DFT results

formula; symmetry; functional; remark; result
CuNiF8; C2/m; r²SCAN; the magnetic order is undecided; "maximum local moment m_max 0.33 μ_B; saturation magnetic polarisation Js 0.10 T; unsigned degree of spin polarisation at EF 99 %; energy advantage of parallel spin alignment over the best alternative arrangement 0.0 meV per magnetic atom"
Ir2CoAl; P4/mmm; r²SCAN; -; "maximum local moment m_max 2.30 μ_B; saturation magnetic polarisation Js 0.67 T; unsigned degree of spin polarisation at EF 51 %; energy advantage of parallel spin alignment over the best alternative arrangement 87 meV per magnetic atom"
Zn4CoMnGe3Te9; Cm; r²SCAN; -; "maximum local moment m_max 4.29 μ_B; saturation magnetic polarisation Js 0.00 T; energy advantage of parallel spin alignment over the best alternative arrangement -84.7 meV per magnetic atom"
AcNiO3; Pm-3m; r²SCAN; -; "maximum local moment m_max 1.04 μ_B; saturation magnetic polarisation Js 0.20 T; unsigned degree of spin polarisation at EF 100 %; energy advantage of parallel spin alignment over the best alternative arrangement 9 meV per magnetic atom"